First-principles data

- MgZnO2 (Pmc21) with Nb on 3.12% of the Mg sites (6.6×10²⁰ cm⁻³), ordered alloy, periodic array of neutral dopants, at the undoped r2SCAN lattice, no spin-orbit coupling: TASK on r²SCAN geometries (remark: not checked against measurements) calculated mean energy of the majority-spin impurity band in the gap (above the valence band edge) 3.20 eV, calculated bottom of the majority-spin impurity band in the gap (above the valence band edge) 3.19 eV, calculated top of the majority-spin impurity band in the gap (above the valence band edge) 3.21 eV, filling of the majority-spin impurity band in the gap 100 %, share on Nb of the majority-spin impurity band in the gap 80 %, share on Nb's neighbors of the majority-spin impurity band in the gap 14 %
- Si3Ge (P-4m2) with V on 6.25% of the Ge sites (7.5×10²⁰ cm⁻³), ordered alloy, periodic array of neutral dopants, at the undoped r2SCAN lattice, no spin-orbit coupling: LAK on r²SCAN geometries (remark: not checked against measurements) calculated mean energy of the majority-spin impurity band in the gap (above the valence band edge) 0.54 eV, calculated bottom of the majority-spin impurity band in the gap (above the valence band edge) 0.39 eV, calculated top of the majority-spin impurity band in the gap (above the valence band edge) 0.63 eV, filling of the majority-spin impurity band in the gap 0.0 %, share on V of the majority-spin impurity band in the gap 83 %, share on V's neighbors of the majority-spin impurity band in the gap 3 %
- α-Ga2O3 (R-3c) with Ti on 6.25% of the Ga sites (2.6×10²¹ cm⁻³), periodic array of neutral dopants, at the undoped r2SCAN lattice, site symmetry 1, no spin-orbit coupling: HSE06 on r²SCAN geometries (remark: not checked against measurements; another form is close in energy, and other methods may prefer it) calculated mean energy of the majority-spin impurity band in the gap (above the valence band edge) 3.28 eV, calculated bottom of the majority-spin impurity band in the gap (above the valence band edge) 3.26 eV, calculated top of the majority-spin impurity band in the gap (above the valence band edge) 3.29 eV, filling of the majority-spin impurity band in the gap 100 %, share on Ti of the majority-spin impurity band in the gap 86 %, share on Ti's neighbors of the majority-spin impurity band in the gap 8 %
- W_Sn-doped Zn<sub>2</sub>SnO<sub>4</sub> (P<sub>4122</sub>) at 25% site fraction, 3.1×10²¹ W/cm³, neutral dopants in a periodic supercell, undoped r2SCAN lattice parameters, without SOC: HSE06 on r²SCAN geometries (remark: not checked against measurements) calculated mean energy of the majority-spin impurity band in the gap (above the valence band edge) 2.82 eV, calculated bottom of the majority-spin impurity band in the gap (above the valence band edge) 2.66 eV, calculated top of the majority-spin impurity band in the gap (above the valence band edge) 2.97 eV, filling of the majority-spin impurity band in the gap 100 %, share on W of the majority-spin impurity band in the gap 74 %, share on W's neighbors of the majority-spin impurity band in the gap 15 %
- InGaZnO<sub>4</sub> (space group R3m) doped with 1.4×10²¹ cm⁻³ V on 11.1% of the Zn sites, host crystal with unmixed Ga and Zn layers at its undoped r2SCAN lattice constants, regularly spaced neutral dopants, without spin-orbit effects: TASK on r²SCAN geometries (remark: not checked against measurements) calculated mean energy of the majority-spin impurity band in the gap (above the valence band edge) 2.25 eV, calculated bottom of the majority-spin impurity band in the gap (above the valence band edge) 2.24 eV, calculated top of the majority-spin impurity band in the gap (above the valence band edge) 2.26 eV, filling of the majority-spin impurity band in the gap 100 %, share on V of the majority-spin impurity band in the gap 84 %, share on V's neighbors of the majority-spin impurity band in the gap 10 %
- F-43m 3C-SiC with V impurities filling 6.25% of the Si sites (N_V = 3.0×10²¹ cm⁻³), periodic doping, neutral charge state, lattice vectors held at pristine r2SCAN values, -42m symmetry at the dopant, SOC off: HSE06 on r²SCAN geometries (remark: not checked against measurements; another form is close in energy, and other methods may prefer it) calculated mean energy of the majority-spin impurity band in the gap (above the valence band edge) 0.60 eV, calculated bottom of the majority-spin impurity band in the gap (above the valence band edge) 0.54 eV, calculated top of the majority-spin impurity band in the gap (above the valence band edge) 0.70 eV, filling of the majority-spin impurity band in the gap 100 %, share on V of the majority-spin impurity band in the gap 71 %, share on V's neighbors of the majority-spin impurity band in the gap 8 %
- hexagonal AlN (P63mc) in which Ge substitutes for 1.39% of the Al (dopant concentration 6.7×10²⁰ cm⁻³), neutral dopants in a periodic supercell, undoped r2SCAN lattice parameters, without SOC: DFT (r2SCAN) (remark: not checked against measurements) calculated mean energy of the majority-spin impurity band in the gap (above the valence band edge) 3.87 eV, calculated bottom of the majority-spin impurity band in the gap (above the valence band edge) 3.76 eV, calculated top of the majority-spin impurity band in the gap (above the valence band edge) 3.90 eV, filling of the majority-spin impurity band in the gap 100 %, share on Ge of the majority-spin impurity band in the gap 34 %, share on Ge's neighbors of the majority-spin impurity band in the gap 50 %
- cubic BN (F-43m) with Cd/(Cd+B) = 6.25% (5.3×10²¹ cm⁻³), neutral dopants in a periodic supercell, undoped r2SCAN lattice parameters, without SOC: DFT (r2SCAN) (remark: not checked against measurements; its carriers are neither clearly free nor bound; the valence band edge is ill-defined) calculated mean energy of the majority-spin impurity band in the gap (above the valence band edge) 0.28 eV, calculated bottom of the majority-spin impurity band in the gap (above the valence band edge) 0.10 eV, calculated top of the majority-spin impurity band in the gap (above the valence band edge) 0.62 eV, filling of the majority-spin impurity band in the gap 100 %, share on Cd of the majority-spin impurity band in the gap 20 %, share on Cd's neighbors of the majority-spin impurity band in the gap 43 %